Formula, Case, Method, Remark, log10 of the Eyring rate constant per bond (s⁻¹) at 25 °C and 1 M etchant
aqueous-phase reaction in which the HO2⁻ anion oxidizes the Si-H bond of a Si(SiH3)F2-H cluster used to model silicon, "microsolvated by 3 additional H2O, c(etchant) = 1 mol/L, oxidation in multiple steps", LC-ωPBE-D3(BJ)/SMD//B3LYP-D4, this method missed its lab check, -3.5